Simulation summary

When Sn4SSe2Te (Pmm2, no. 25) (under biaxial strain of +2% in the (001) plane) is calculated with DFT (LDA), the cell volume per atom is 27.5 Å³ per atom.